Computed values

r²SCAN gives Al2NiIr2Zr3Mg (#38) a cell parameter a of 3.526 Å, a b-axis lattice constant of 12.30 Å, a unit-cell parameter c of 7.160 Å, a mass density of 8.507 g/cm3 and a ⟨d_NN⟩ of 2.611 Å.